According to r2SCAN, interstitial Ga in low-density vitreous SiO2 (charge q = +1, average of all cells) (remark: the glass is a bond-switching model) has a Bader charge of gallium (Ga) at the saddle point of the diffusion hop of 0.88 e, a net spin moment at the transition state of migration of 0.0 Bohr magnetons, a distance from Ga to its nearest atom at the transition state of migration of 2.36 Å and a host strain energy at the saddle point of the hop of 0.38 eV. At the r2SCAN level, the (Ga_In–Ti_In) defect complex in bixbyite In2O3 (charge +1, on the In site with 6 O at 2.13 to 2.23 Å, atom: Ga with 5 O at 1.97 to 2.06 Å, part of the defect) shows a net Bader charge on Ga in the ground state of 1.93 e.